DFT results

* HIO2Pb2 in C2/m: r2SCAN shifted to the HSE06 gap + SOC calculated energy difference ΔE (absorption onset minus band gap) 0.29 eV, direct absorption onset at α = 10 μm⁻¹ 3.23 eV, α_direct at λ = 589 nm 0.00 per μm, maximum theoretical PV efficiency for a 0.5-micrometer-thick absorber (direct absorption only) 7.6 %
* MnO4Yb in I4_1/amd: r2SCAN+U Yb local moment -0.91 Bohr magnetons, Mn local moment 1.52 Bohr magnetons